Calculated properties

| Compound | Symmetry | System | expt. | Method | Remark | Conduction band minimum below the vacuum level [eV] |
|---|---|---|---|---|---|---|
| cubic double perovskite barium yttrium niobate | - | (110) surface plane, 11.9 Å film | - | PW91 | - | 2.1 |
| LiCl (lithium chloride) | P6_3mc | (11-20) surface plane, 9.8 Å film | - | DFT-PBE | - | 1.7 |
| MgZrN2 | R-3m | (11-20) surface plane, 6.4 Å film | - | DFT-PBE | - | 2.3 |
| SnSSe | - | freestanding sheet | - | hybrid DFT (HSE06) | doubtful | 4.8 |
| Pb3SSe2 | Immm | (001) surface, 12.8 Å film | - | DFT (r2SCAN) | - | 3.6 |
| In3GaTe2Se2 | Cm | sheet, 1 layer | - | DFT (LDA) | doubtful | 4.4 |
| ferroelectric LiTaO3 | R3c | (11-20) surface, 7.7 Å film | - | PBE0@PBE | - | 3.0 |
| Ga2NP | P3m1 | (11-20) surface, 7.1 Å film | - | PBEsol+D3 | - | 4.4 |
| InAlO3 | P6_3/mmc | (10-10) surface plane, 11.3 Å film | - | DFT-PBEsol | - | 4.3 |
| RbNaF2 | P4/mmm | (110) surface plane, 13.2 Å film | - | DFT (LDA) | - | 1.3 |
| brucite MgH2O2 | - | freestanding sheet, 5 layers | - | PBE+rVV10L | - | 1.1 |
| Ga2PAs | C2/m | (100) surface plane, 13.1 Å film | - | PBEsol+D3 | - | 4.5 |
| Sb2SSeTe | R3m | freestanding sheet, 2 layers | - | PBE+D3(BJ) | doubtful | 5.5 |
| MgO (magnesium monoxide) | - | (001)-oriented film, about 8 Å thick | - | WC | - | 1.4 |
| rock-salt lead monoselenide | - | (001) surface plane, 18.6 Å film | PbSe (Fm-3m): electron affinity = 4.2 eV | WC | - | 3.8 |
| Sn3S2Se4 | R3 | sheet, 2 layers | - | PBE+D3(BJ) | doubtful | 5.4 |
| Na2HgO2 | I4/mmm | (110) surface plane, 7.4 Å film | - | HSE06@PBE | - | 2.7 |
| fluorite calcium difluoride | - | (111) surface plane, 6.4 Å film | - | HSE06@PBE | - | 1.3 |
| zinc-blende SiGe | - | (110) surface plane, 17.8 Å film, hydrogen-capped | - | DFT-PBE | - | 3.6 |
| In3PAsSb | Imm2 | (100) surface plane, 8.9 Å film | - | HSEsol | - | 3.9 |
| CdZnCl4 | C2/m | freestanding sheet, 2 layers | - | PBE+D3(BJ) | - | 3.9 |
| zircon-type calcium chromate(VI) | - | (110) surface plane, 10.4 Å film | - | B3LYP | doubtful | 4.9 |
| pyrite-type germanium(IV) oxide | - | (001) surface plane, 7.1 Å film | - | DFT-PBE | - | 6.4 |
| InN (indium mononitride) | - | (11-20) surface plane, 9.0 Å film | InN (P63mc): electron affinity = 5.8 eV (approximate) | B3LYP | - | 4.6 |